{"compound": "GeHfCSn", "space_group": "R3m, #160", "method": "PET-OMat-S (machine-learned potential)", "volume per atom [A^3/atom]": 21.1}
{"compound": "Bi2ScFeO6", "space_group": "R3", "method": "SevenNet-l3i5 (machine-learned potential)", "volume per atom [A^3/atom]": 13.4}
{"compound": "HfZrSi2O8", "space_group": "C222, #21", "system": "constrained to the HfZrTi2O8 lattice", "method": "DFT (PBEsol)", "theoretical bandgap [eV]": 3.46}
{"compound": "ScSbTe3", "system": "two-dimensional (2D) nanosheet", "method": "HSE06 hybrid DFT", "remark": "doubtful", "EA [eV]": 3.29}